Calculated properties

Cu4HgSn intermetallic (space group C2/m, No. 12) was studied in BEEF-vdW (remark: doubtful: it includes the strain energy of another functional's geometry), where its E_f equals 0.18 eV atom⁻¹. Within DFT-PBEsol, BaZn2Bi2 intermetallic (space group I4/mmm, No. 139) is found to have an E_f of -0.41 eV atom⁻¹. Cs2PtBi2 (space group Cmcm) was studied in DFT-HSE06, where its E_f equals -0.48 eV atom⁻¹. ordered ZnGa1.5Al0.5O4 (space group R-3m, No. 166) was studied in DFT (LDA) (remark: doubtful: it includes the strain energy of another functional's geometry), where its E_f equals -2.32 eV atom⁻¹. BeTiIrGa intermetallic (space group F-43m, No. 216) was studied in DFT-PBEsol, where its E_f equals -0.53 eV atom⁻¹. Within DFT-r2SCAN, MgBe3S3Se (space group Pmm2) is found to have an E_f of -1.21 eV atom⁻¹. the molybdenum cobalt nickel silicide Mo3CoNi2Si3 (space group P3m1, No. 156) was studied in MS-B86bl (remark: doubtful: it includes the strain energy of another functional's geometry), where its E_f equals 0.07 eV atom⁻¹. the lanthanum gold telluride LaAuTe2 (space group Pc, No. 7) was studied in MS2 (remark: doubtful: it includes the strain energy of another functional's geometry), where its E_f equals -0.88 eV atom⁻¹. Within TM, ordered In0.5Al0.5Te (space group Cm, No. 8) (remark: doubtful: it includes the strain energy of another functional's geometry) is found to have an E_f of -0.29 eV atom⁻¹. Within DFT-PBEsol, ordered Ba3Mg0.5Hg0.5 (space group I4/mmm, No. 139) is found to have an E_f of -0.15 eV atom⁻¹. Within DFT-PBEsol, ordered CuAl0.5Ga0.5Se2 (space group I-4, No. 82) is found to have an E_f of -0.53 eV atom⁻¹. Within DFT-PBEsol, AlGaS2Se (space group Cm) is found to have an E_f of -0.79 eV atom⁻¹.